When Ba2LaHfO6 [C2/m] is calculated with DFT (r2SCAN), the average distance between Ba and its 5 nearest neighbours is 2.771 Å.
We ran DFT (r2SCAN) on BaSr3N4Cl2 [P1] and found that its average distance between Ba and its 5 nearest neighbours is 2.774 Å.
When BaSr3Cd2Sb4 [Cm] is calculated with hybrid DFT (HSE06), the average distance between Ba and its 5 nearest neighbours is 3.462 Å and the average distance between Sr and its 5 nearest neighbours is 3.387 Å.